Calculated properties

CuGeS3 in P21/m by r²SCAN+rVV10 -> atomic volume 20.5 Å³ per atom